DFT results

AgAuSn (F-43m), neutral Au-on-Sn antisite, 24-atom cell by mBEEF -> density of states within about 0.4 eV of the Fermi level 0.369 states/eV per atom
YCoSi (P4/nmm), Sc substituting for Y, 1 in 8 by LDA -> density of states within about 0.4 eV of the Fermi level 0.868 states/eV per atom, net spin moment of the cell 0.001 μB, largest spin moment on one atom 0.000 μB